DFT results

With r²SCAN+rVV10, we obtain for NaRhCl$_4$ (space group C2/c) a conduction-band effective mass at 3° from the a axis of 2.1 m_e, an electron effective mass at 3° from c* of 9.6 m_e and an effective electron mass in the b direction of 12 m_e.

Calculations on BiFeO3 (space group R-3c) with r²SCAN+U yield a 2p-projected electron count per O site in the occupied bands of 5.1 and a normalized first moment of the occupied O 2p projected density of states about the VBM of -2.78 eV.

Calculations on NaTlMgBr6 (space group P-31c) with r²SCAN+rVV10 yield a modulus of the bromine nuclear quadrupole coupling e²Qq/h of 183 MHz and a highest-frequency Br NQR line of 103 MHz.

With r²SCAN+U, we obtain for Ba2VO4 (space group P21/c) a bulk elastic modulus of 69 GPa.

With r2SCAN meta-GGA, we obtain for CaPd3Cu8 (space group P3m1) an unscreened free-electron (Drude) plasma energy of 4.40 eV, a lowest unscreened intraband plasma energy over electric-field directions of 3.76 eV, a −ε′/ε″ (633 nm) of 0.32, an opaque-surface solar absorptance α$_{sol}$ of 35 %, a VLT (10 nm film) of 24 % and a spectral extent of optical hyperbolicity of 0.00 eV.

With r2SCAN meta-GGA, we obtain for Sr$_3$Mg$_5$Zn$_6$ (space group Immm) a D(E$_F$) of 0.43 per eV per atom.

With r2SCAN meta-GGA, we obtain for Sc2FeRh (space group P4/mmm) a mean Sc Bader volume of 10.8 Å3, a mean Fe Bader volume of 21.7 Å3 and a mean Rh Bader volume of 23.6 Å3.

Calculations on HfCrB$_4$ (space group Cmmm) with r2SCAN meta-GGA yield a V$_{zz}$ at the Hf nucleus of -5.59 ×10²¹ V/m², a η$_Q$(Hf) of 0.11, a modulus of the hafnium nuclear quadrupole coupling e²Qq/h of 455 MHz, a highest-frequency Hf NQR line of 97.4 MHz, a V$_{zz}$ at the Cr nucleus of 1.93 ×10²¹ V/m² and a η$_Q$(Cr) of 0.57.

Calculations on Nd$_2$(C$_2$O$_4$)$_3$·6H$_2$O (space group P$\bar{1}$) with r²SCAN+rVV10 yield a 5d-projected electron count per Nd site in the occupied bands of 1.1, a normalized first moment of the occupied Nd 5d projected density of states about the VBM of -4.01 eV, a 1s-projected electron count per H site in the occupied bands of 0.4, a normalized first moment of the occupied H 1s projected density of states about the VBM of -7.07 eV, a 2p-projected electron count per C site in the occupied bands of 1.9 and a normalized first moment of the occupied C 2p projected density of states about the VBM of -6.43 eV.

With r2SCAN meta-GGA, we obtain for NbPdCu (space group I4mm) a 4d-projected electron count per Nb site in the occupied bands of 4.3, an E$_F$-referenced center of mass of the occupied Nb 4d partial DOS of -2.31 eV, a 4d-projected electron count per Pd site in the occupied bands of 9.3, an E$_F$-referenced center of mass of the occupied Pd 4d partial DOS of -3.38 eV, a 3d-projected electron count per Cu site in the occupied bands of 9.7 and an E$_F$-referenced center of mass of the occupied Cu 3d partial DOS of -3.12 eV.

With r2SCAN meta-GGA, we obtain for ScPdPtAl (space group F$\bar{4}$3m) a mean atomic volume of 16 Å³ per atom.

Calculations on C$_5$H$_4$CuN$_2$O$_4$ (space group P2$_1$/c) with r²SCAN+rVV10 yield a magnetic moment per atom of 0.0 μ_B/atom.

With r2SCAN meta-GGA, we obtain for Tb2Mn3Si5 (space group P4/mnc) a bulk elastic modulus of 106 GPa.

With r2SCAN meta-GGA, we obtain for NiSn6Bi (space group C2/m) a DOS(E$_F$) (with SOC) of 0.44 per eV per atom.

Calculations on Li2CuPa2S6 (space group C2/m) with r²SCAN shifted to the HSE06 gap yield a n(0) of 2.69, a high-frequency dielectric constant of 7.22, an optical constant n at 589 nm of 2.85, an optical anisotropy Δn in the long-wavelength limit of 0.611, an optical birefringence at 589 nm of 0.746 and a direct absorption onset at α = 1 μm⁻¹ of 1.32 eV.

Calculations on PdInSb (space group F$\bar{4}$3m) with r2SCAN meta-GGA yield an unscreened free-electron (Drude) plasma energy of 5.60 eV, a lowest plasmon energy of 13.20 eV, an opaque-surface solar absorptance α$_{sol}$ of 41 %, a VLT (10 nm film) of 15 % and a mean interband ε″ (800–2500 nm) of 18.